r²SCAN molecular dynamics gives one impact of a neutral 50 eV Ar atom on Si(100)-(2×1) surface with all dimers doubly occupied by H (one per dimer atom) (incident at 55° from the normal, on a line that passes 1.07 Å from H 1.4 Å above the top and 1.85 Å from Si at the top, slab at 0 K, depths below the host's highest atom, negative above it) (remark: one trajectory, not a mean) a kinetic energy of the projectile (at 184.9 fs) of 5.23 eV.

r²SCAN molecular dynamics predicts that one impact of a neutral 50 eV Ar atom on Mo(110) with 0.5 ML O in threefold hollows, (2×1) (normal impact, aimed 0.1 Å from the top Mo atom, perpendicular distances of the path 1.77 Å to O 1.1 Å above the top and 1.78 Å to O 1.1 Å above the top, slab temperature 0 K, depth zero at the host's highest atom, positive into the slab, negative above) (remark: one trajectory, not a mean) has a kinetic energy of the projectile (at 0.8 fs) of 50.03 eV, a kinetic energy of the projectile (at 5 fs) of 49.92 eV, a kinetic energy of the projectile (at 9.2 fs) of 49.28 eV, a kinetic energy of the projectile (at 13.5 fs) of 46.40 eV, a kinetic energy of the projectile (at 18 fs) of 32.08 eV and a kinetic energy of the projectile (at 21.3 fs) of 7.69 eV.

r²SCAN molecular dynamics gives one impact of a neutral 35 eV Ar atom on reconstructed F-terminated amorphous SiO$_{2}$ (incident along the normal, aimed at a point 0.1 Å from the highest atom, which is F, on a line that passes 0.10 Å from F 0.8 Å above the top and 1.02 Å from Si 0.4 Å below the top, slab at 0 K, depths below the host's highest atom, negative above it) (remark: the total energy wasn't well conserved; one trajectory, not a mean; a learned potential made the glass) a kinetic energy of the projectile (at 55.7 fs) of 1.21 eV, a kinetic energy of the projectile (at 81.7 fs) of 1.18 eV, a kinetic energy of the projectile (at 230.4 fs) of 1.47 eV, a kinetic energy of the projectile (at 402.4 fs) of 0.19 eV, a kinetic energy of the projectile (at 588.4 fs) of 0.70 eV and a kinetic energy of the projectile (at 831.4 fs) of 0.36 eV.

r²SCAN molecular dynamics gives one impact of a neutral 50 eV Ar atom on rearranged form of bare β-Si3N4(0001) (incident along the normal, on a line that passes 1.78 Å from N 0.8 Å below the top and 0.46 Å from Si 1.9 Å below the top, slab at 0 K, depths below the host's highest atom, negative above it) (remark: one trajectory, not a mean) a kinetic energy of the projectile (at 0.8 fs) of 50.03 eV, a kinetic energy of the projectile (at 5 fs) of 49.89 eV, a kinetic energy of the projectile (at 9.2 fs) of 48.92 eV, a kinetic energy of the projectile (at 13.5 fs) of 45.23 eV, a kinetic energy of the projectile (at 18.1 fs) of 32.09 eV and a kinetic energy of the projectile (at 20.3 fs) of 19.37 eV.